Calculated properties

We ran r2SCAN+U+rVV10 on NiBrCl (Pmn21) and found that its conduction-band effective mass is 4.50 m0.
We ran r2SCAN on GaSbO4 (Cmmm, #65) and found that its conduction-band effective mass is 0.25 m0.
We ran r2SCAN on Na3HfV2S6 (C2/m) and found that its conduction-band effective mass is 16.00 m0.
We ran r2SCAN+rVV10 on orthorhombic perovskite BaZrS3 and found that its conduction-band effective mass is 0.40 m0.
When C12H6Li2O4 (P21/c, #14) is calculated with r2SCAN+rVV10, the conduction-band effective mass is 3.00 m0.
When KHgPS4 (P21/m, #11) is calculated with r2SCAN+rVV10, the conduction-band effective mass is 1.10 m0.
We ran r2SCAN+rVV10 on Pb3SI3Br (P21/m, #11) and found that its conduction-band effective mass is 0.49 m0.
We ran r2SCAN+rVV10 on fluorite-type SrCl2 (Fm-3m) and found that its conduction-band effective mass is 0.63 m0.